Computed values

compound & space group & system & theory & remark & result \\
\hline
CrFeCoSi & F-43m & - & WC & doubtful & average DOS within approximately ±0.2 eV of the Fermi level 1.003 states/eV per atom; average Fermi velocity 1.631 10⁵ m/s; spin polarization near E$_{F}$ 13.71 %; maximum site-projected spin moment 2.224 μ_B \\
InGaPSb & P3m1 & - & DFT-PBEsol & - & average DOS within approximately ±0.2 eV of the Fermi level 0.168 states/eV per atom; average Fermi velocity 3.427 10⁵ m/s \\
monoclinic InAuTe$_{4}$ & #12 & biaxially strained by +3% in the (001) plane, cell otherwise fixed & DFT (LDA) & - & average DOS within approximately ±0.2 eV of the Fermi level 0.541 states/eV per atom \\
trigonal TaVCSe$_{2}$ & #156 & ε$_{biax}$ = -0.75% in the (11$\bar{2}$0) plane & r²SCAN+SOC & - & average DOS within approximately ±0.2 eV of the Fermi level 0.216 states/eV per atom \\
tetragonal NiCa$_{2}$ & #140 & - & BEEF-vdW & - & average DOS within approximately ±0.2 eV of the Fermi level 0.693 states/eV per atom \\
tetragonal InCuSn$_{2}$ & #123 & - & DFT-PBEsol & - & average DOS within approximately ±0.2 eV of the Fermi level 0.447 states/eV per atom; arithmetic mean of the Voigt and Reuss shear moduli 6.60 GPa; Hill Young's modulus E$_{H}$ 19.14 GPa; elastic tensor component C$_{11}$ 67.87 GPa; elastic tensor component C$_{12}$ 63.52 GPa; elastic tensor component C$_{13}$ 59.24 GPa \\
tetragonal ZnFeY$_{2}$C & #123 & - & vdW-DF3-opt1 & - & average DOS within approximately ±0.2 eV of the Fermi level 0.413 states/eV per atom \\
cubic Ni$_{2}$Ti & #227 & uniaxial strain ε = -0.8% along [001] & DFT (LDA) & - & average DOS within approximately ±0.2 eV of the Fermi level 1.327 states/eV per atom; strain-induced change in total energy 0.493 meV/atom; uniaxial stress σ (positive in tension) -1.729 GPa \\